DFT results

Formula & System & Theory & Remark & Lowest H ion impact energy that can deliver the threshold recoil for any residual damage [eV] & Lowest He ion impact energy that can deliver the threshold recoil for any residual damage [eV] & Lowest B ion impact energy that can deliver the threshold recoil for any residual damage [eV] & Lowest F ion impact energy that can deliver the threshold recoil for any residual damage [eV] & Lowest Ar ion impact energy that can deliver the threshold recoil for any residual damage [eV] & Lowest As ion impact energy that can deliver the threshold recoil for any residual damage [eV] \\
\hline
GaInO$_4$Zn & O PKA, layered, Ga/Zn-ordered structure, axes b < a < c, bonded to 2 Ga and 2 Zn, 182-atom cell at 0 K, kicked about 3° off the line of one of its bonds, towards that neighbour, 3° from pointing at a bonded neighbour, 82° from the c axis, on a line that passes 0.1 Å from the Ga atom 1.9 Å ahead & r2SCAN molecular dynamics & this method missed its lab check in oxides; may be off, as a trajectory didn't conserve energy well; from the kinematics of one head-on collision with a free atom & 153 & 53.4 & 35.5 & 34.5 & 41.9 & 59.0 \\